Calculated properties

With r2SCAN, we obtain for Ga$_2$Y (space group P6/mmm) an avg. Im ε$_{inter}$ for λ from 800 to 2500 nm of 11.
Calculations on CuPt$_2$Nb (space group Pmmn) with r2SCAN yield an avg. Im ε$_{inter}$ for λ from 800 to 2500 nm of 25.
Calculations on InCaP (space group P4/nmm) with r²SCAN+rVV10 yield an avg. Im ε$_{inter}$ for λ from 800 to 2500 nm of 10.
With r2SCAN, we obtain for ZnRhZr$_6$ (space group R-3) an avg. Im ε$_{inter}$ for λ from 800 to 2500 nm of 56.